First-principles data

Fe₅Bi₄SrO₁₅ in P1, no. 1
functional: r2SCAN+U
net moment: 0.2 μB/atom